According to r²SCAN, the Σ9 (771)/(-5-57)[1-10] asymmetric tilt grain boundary in fcc Rh (remark: not checked against measurements) has a work of separation of 3.83 J/m².